At the DFT-PBEsol level, Cd8Se3STe4 in P3m1 shows an energy of mixing from Cd2SeTe and Cd2STe in the P3m1 structure of -0.159 meV/atom.